formula & space group & case & theory & remark & result \\
\hline
Cr1 Na1 Rb1 Se2 & P2₁/m & - & r²SCAN+rVV10 & - & shear modulus 14 GPa; Young's modulus 36 GPa \\
O3 Sr1 Zr1 & P2₁/c & - & r²SCAN & - & electronic permittivity by r2SCAN 3.74 \\
SrTa3Au & Pmma & - & r²SCAN & - & volume 23.0 Å³ per atom \\
P2 S4 Se1 & C2 & - & r²SCAN, static, by perturbation theory & - & powder's static d 18.04 pm/V; largest static d for like polarisations 27.43 pm/V \\
Fe1 In1 Mg3 N4 & P3m1 & - & r²SCAN & - & net moment 0.00 μB per atom \\
C1 Cr1 Mn1 Ti1 (001) surface & P4/nmm & - & r²SCAN & - & surface energy 2.46 J/m² \\
Fe2 S4 Zn1 & Ama2 & - & HSE06 & - & computed least direct gap 1.69 eV; density 3.36 g/cm³; energy above competing phases 92 meV/atom \\
CaNbSe3 & R-3 & bands: r2scan, kelvin: 600 & r²SCAN+DMFT on the frontier bands at 600 K, paramagnetic & - & paramagnet's gap by DMFT on the frontier bands 0.0 eV; paramagnet's lasting local moment along one axis by DMFT on the frontier bands 0.8 μB \\
In1 O3 Sb1 & R3̄ & - & r²SCAN+rVV10 & - & energy of formation -1.63 eV per atom \\
Ce1 Cs2 O3 & Cmc2₁ & - & r²SCAN+rVV10 & - & bulk modulus 40 GPa \\
Cu3ZrO4 & C2/m & - & r²SCAN & - & net moment 0.00 μB per atom \\
Ba4 Co1 Fe1 N4 & Cm & - & HSE06 & - & computed least direct gap 1.34 eV; density 5.61 g/cm³ \\
F8 Fe2 Zn1 & P4̄ & - & r²SCAN+U & - & largest altermagnetic splitting 0.20 eV; mean altermagnetic splitting 0.043 eV; lead of the best altermagnetic order over the best other 0.4 meV per magnetic atom \\
As4 Ga2 Ge1 Zn1 & I4̄2m & - & HSE06 & - & computed band gap 1.18 eV \\
Li2IrTeSe5 & P21/m & - & r²SCAN & - & density 5.49 g/cm³; energy above competing phases 18 meV/atom; cohesive energy 3.41 eV/atom \\
Al1 Sc1 Se3 & C2/m & ISPIN = 1 & r²SCAN+rVV10 & - & volume 25.1 Å³ per atom \\
Al4 P6 S18 & C2 & - & diffusion Monte Carlo on cohesion (with LDA's fixed nodes) & - & cohesive energy by diffusion Monte Carlo 3.73 eV per atom \\
B2 C1 Gd1 & Pbam & - & r²SCAN & - & volume 11.0 Å³ per atom \\
NaSr5Ti4V2N12 & P4mm & double counting: following, bands: r2scan, kelvin: 600 & r²SCAN+DMFT at 600 K & - & magnetic ions' share of the states at the poorer edge of the gap by DMFT, taken as 0 if there is no gap or a wide band sets it 0.00 % \\
Nb3 Te5 & C2/m & - & r²SCAN+rVV10 & - & density 7.33 g/cm³; cohesive energy 4.65 eV/atom; states at Fermi level 0.30 per eV per atom \\
Co1 Gd1 & P6₃/mmc & - & r²SCAN & not an altermagnet & spin polarisation of a current along its best direction 0.00 %; largest altermagnetic splitting 0.00 eV; mean altermagnetic splitting 0.000 eV \\
Bi1 Na1 O6 Tc2 & R32 & bands: r2scan, kelvin: 600 & r²SCAN+DMFT on the frontier bands at 600 K, paramagnetic & - & paramagnet's lasting local moment along one axis by DMFT on the frontier bands 2.8 μB \\
CuNiO2 & I41/amd & - & a study of an altermagnet's splitting in HSE06 (with r²SCAN+U's k-mesh correction) & from a coarse k-mesh & mean altermagnetic splitting in HSE06 0.061 eV \\
Mo2 O6 Sn1 & Pmn2₁ & - & r²SCAN+U+rVV10 & - & energy of formation -2.04 eV per atom \\